Computed values

| Compound | Method | Remark | Result |
|---|---|---|---|
| hexagonal Zr(0001) on a trigonal Co2AlSi2(0001) substrate | r2SCAN+rVV10 | - | work of separation 4.14 J/m2; minimum atom–atom distance between film and substrate 2.63 Å; Φ(film) − Φ(substrate) -0.719 eV |
| Zn0.875Cd0.125Se0.875Te0.125/Hg0.1875Zn0.8125Se on GaAs(001) | HSE06 + spin-orbit coupling | - | conduction band discontinuity ΔE_c (positive if higher in the second layer) -0.358 eV; valence band discontinuity ΔE_v (positive if higher in the first layer) 0.131 eV; calculated band gap of the first layer 1.89 eV; calculated band gap of the second layer 1.66 eV |
| hexagonal SrIn2P2(0001) on a rhombohedral RbYS2(0001) substrate, lattice match 2 | r2SCAN+rVV10 | - | work of separation 0.245 J/m2; minimum atom–atom distance between film and substrate 3.80 Å; interfacial dipole shift 2.42 eV |
| P63/mmc Sm(0001) on Fm-3m NdTe(100) | r2SCAN+rVV10 | - | work of separation 1.54 J/m2; minimum atom–atom distance between film and substrate 3.23 Å; Φ(film) − Φ(substrate) 0.375 eV |
| β-KBiS2(10-11) deposited on cubic Si(100), lattice match 3 | r2SCAN+rVV10 with HSE06 band edges | - | valence band discontinuity ΔE_v (positive if higher in the film) -1.64 eV; conduction band discontinuity ΔE_c (positive if higher in the film) -1.06 eV |
| AlLuO3 in contact with GaN | DFT (r2SCAN) | a learned potential made the glass | density ρ of the insulating film 6.54 g/cm^3; insulator's high-frequency relative permittivity ε_∞ 3.22 |
| Fm-3m Cu(100) on Cmc21 Gd3GaO6(110) | r2SCAN+rVV10 | this method failed a lab check: work of separation | work of separation 1.01 J/m2 |
| L12 CuAu3(100) on a tetragonal BaTiO3(100) substrate | r2SCAN+rVV10 | - | minimum atom–atom distance between film and substrate 2.07 Å; interfacial dipole shift 0.687 eV |